Simulation summary

Crystal  Symmetry  Case  Functional  Remark  E_surf [J/m^2]
MoNiSi  Pnma  (001) surface, 10.4 Å thick film  PET-OMAD-S (machine-learned potential)  -  2.88
Ti6Ga2C  Fm-3m  (111) surface, 18.7 Å thick film  AM05  doubtful: it includes the strain energy of another functional's geometry  2.13
SrCaHgP2  Cmc21  (110) surface, 12.3 Å thick film  vdW-DF3-opt2  doubtful: it includes the strain energy of another functional's geometry  1.05
MgPdAu6  I4/mmm  (100) surface, 6.0 Å thick film  HSE06  doubtful: it includes the strain energy of another functional's geometry  1.13
ScPdGa  Pnma  (001) surface, 11.2 Å film  HSE06  doubtful: it includes the strain energy of another functional's geometry  1.90
Cu3Ge  I4/mmm  (100) surface, 3.7 Å thick film  PET-MAD-S 1.6 (machine-learned potential)  -  1.29
Nb2Ru3Al  P4/mmm  (110) surface, 8.7 Å thick film  r²SCAN+SOC  -  2.16
MgScRhPt  F-43m  (110) surface, 4.5 Å thick film  r²SCAN+SOC  doubtful: it includes the strain energy of another functional's geometry  1.52
β-USi2  P6/mmm  (11-20) surface, 6.0 Å film  LDA  doubtful: it includes the strain energy of another functional's geometry  1.63
L12 ZrPt3  Pm-3m  (111) surface, 4.6 Å film  vdW-DF-cx  doubtful: it includes the strain energy of another functional's geometry  2.32
SrLa3Zn2  P4/mmm  (101) surface, 10.9 Å film  r2SCAN  -  0.81
Rb4GaI5  I4  (100) surface, 11.2 Å thick film  SG4  doubtful: it includes the strain energy of another functional's geometry  0.08
Ti2N  P-31m  (10-11) surface, 9.7 Å film  PBEsol  -  2.52
VRu3  P63/mmc  (0001) surface, 4.2 Å thick film  r2SCAN  -  2.35
NbPdZn2  P4/mmm  (110) surface, 8.1 Å thick film  HSE06  doubtful: it includes the strain energy of another functional's geometry  1.67
Hf4ZrC2N3  I4mm  (110) surface, 6.8 Å film  PBEsol  -  1.72